Calculated properties

crystal & system & functional & remark & result \\
\hline
Σ65 (740)[001] symmetric tilt grain boundary in fcc Al & - & PBEsol & not checked against measurements & separation energy 1.82 J/m2 \\
Σ31 (7-32)[11-2] symmetric tilt grain boundary in CsCl-type RhAl & - & PBEsol & not checked against measurements & separation energy 3.40 J/m2 \\
Σ59 (7-13)[11-2] symmetric tilt grain boundary in rock-salt ZrN & - & r2SCAN & not checked against measurements & separation energy 2.22 J/m2 \\
Σ39 (752)[-111] symmetric tilt grain boundary in bcc Mo & - & PBEsol & not checked against measurements & separation energy 4.62 J/m2 \\
the (22-41) twin boundary in WC-type WC & - & PBEsol & not checked against measurements & separation energy 4.81 J/m2 \\
fcc Ir(111)/B (6.9 atoms/nm²)/fcc Ir(111) interface & listed from the bottom up, close-packed rows parallel, the two leads twinned & r2SCAN & this method missed its lab check; an idealized interface & work of separation W_sep at the weakest plane 4.71 J/m2 \\
Σ5 (310)[001] symmetric tilt grain boundary in CsCl-type IrAl & - & RPBE & not checked against measurements & separation energy 3.04 J/m2 \\
Σ15 (5-12)[11-2] symmetric tilt grain boundary in bcc Nb & - & RPBE & not checked against measurements & separation energy 3.21 J/m2 \\
the (21-32) twin boundary in hcp Os & - & r2SCAN & not checked against measurements & separation energy 5.73 J/m2 \\
the Σ11 (332)[1-10] symmetric tilt grain boundary in fcc Au & - & r2SCAN & not checked against measurements & separation energy 1.52 J/m2 \\
the Σ75 (7-51)[11-2] symmetric tilt grain boundary in CsCl-type NiAl & - & RPBE & not checked against measurements; the cut leaves faces that lie above the crystal's plain ones; may depend on the cell's size & separation energy 2.37 J/m2 \\
(201) twin in C54 TiSi2 & a, b, c in order of increasing length & r2SCAN & not checked against measurements & separation energy 2.63 J/m2 \\
CSL Σ5 symmetric tilt grain boundary on (310), tilt axis [001], in fcc Ag & - & PBEsol & not checked against measurements & separation energy 1.78 J/m2 \\
bcc W(001)/W(001) interface with 8.3 × 10¹⁴ C atoms/cm² between the two sides & listed in order from bottom to top, close-packed rows aligned in plane & PBEsol & the same calculation in r2SCAN missed its lab check; an idealized interface & work of separation W_sep at the weakest plane 5.02 J/m2 \\
N at 3.5 atoms per nm² sandwiched by MnP-type NiSi(010) on either side & listed in order from bottom to top, close-packed rows aligned in plane & PBEsol & the same calculation in r2SCAN missed its lab check; an idealized interface; the parted faces rebuild & work of separation W_sep at the weakest plane 2.97 J/m2 \\
Σ3 (110) twist grain boundary in diamond-cubic Si & - & PBEsol & not checked against measurements & separation energy 2.59 J/m2 \\
fcc Cu(111)/O (7.5 atoms/nm²)/fcc Cu(111) interface & stack order bottom → top, close-packed atomic rows parallel, both electrodes aligned & r2SCAN & this method missed its lab check; an idealized interface & work of separation W_sep at the weakest plane 1.55 J/m2 \\
Σ43 (335)[1-10] symmetric tilt grain boundary in rock-salt TaC & - & r2SCAN & not checked against measurements & separation energy 4.81 J/m2 \\
Σ3 (11-1)/(-1-15) asymmetric tilt boundary with a [1-10] tilt axis in diamond-structured Ge & - & PBEsol & not checked against measurements; may not be converged; may depend on the cell's size & separation energy 1.75 J/m2 \\
(10-15) symmetric tilt boundary about the [1-210] axis in hexagonal close-packed Re & - & RPBE & not checked against measurements; may depend on the cell's size & separation energy 4.47 J/m2 \\
O at 3.2 atoms per nm² sandwiched by CsCl-type RuAl(110) on either side & listed in order from bottom to top, close-packed rows aligned in plane & PBEsol & the same calculation in r2SCAN missed its lab check; an idealized interface & work of separation W_sep at the weakest plane 3.90 J/m2 \\
(41-51) twin in WC-type MoP & - & RPBE & not checked against measurements & separation energy 2.43 J/m2 \\
Σ29 (520)[001] symmetric tilt grain boundary in fluorite CoSi2 & - & RPBE & not checked against measurements; may include another fault beside the boundary; a lower structure may exist & separation energy 2.51 J/m2 \\
Fe (bcc) Sigma 19 (532)/[-111] symmetric tilt boundary & - & r2SCAN & not checked against measurements; r2SCAN probably overstates its magnetism; may depend on the cell's size & separation energy 4.20 J/m2 \\
C11b WSi2(110)/C11b WSi2(110) interface containing 7.1 × 10¹⁴ N atoms/cm² & listed in order from bottom to top, close-packed rows aligned in plane & PBEsol & the same calculation in r2SCAN missed its lab check; an idealized interface; a lower structure may exist & work of separation W_sep at the weakest plane 3.33 J/m2 \\
(401)/[010] symmetric tilt GB of rutile SnO2 & - & HSE06 & not checked against measurements; a lower structure may exist; the cut leaves faces that lie above the crystal's plain ones & separation energy 1.96 J/m2 \\
(22-41)[1-100] symmetric tilt grain boundary in AlB2-type TiB2 & - & RPBE & not checked against measurements & separation energy 4.89 J/m2 \\
asymmetric Σ3 (77-5)/(-1 -1 11) tilt boundary about [1-10] in face-centred cubic rhodium & - & RPBE & not checked against measurements & separation energy 3.05 J/m2 \\
(31-42) twin in WC-type TaN & - & RPBE & not checked against measurements; a lower structure may exist; may not be converged; the cut leaves faces that lie above the crystal's plain ones & separation energy 2.96 J/m2 \\
Σ5 (210)[001] symmetric tilt grain boundary in L12 Al3Sc & - & PBEsol & not checked against measurements & separation energy 2.36 J/m2 \\
bcc Mo(110)/C (7.8 at./nm²)/fcc Cu(111) stack & written bottom/top, 11:14 surface unit cells matched, mismatch strain up to 1.7%, each crystal twisted by 4° from the previous one (close-packed rows) & PBEsol & the same calculation in r2SCAN missed its lab check; an idealized interface; a lower structure may exist & work of separation W_sep at the weakest plane 3.16 J/m2 \\
Σ83 (119)[1-10] symmetric tilt grain boundary in rock-salt MgO & - & r2SCAN & not checked against measurements & separation energy 0.99 J/m2 \\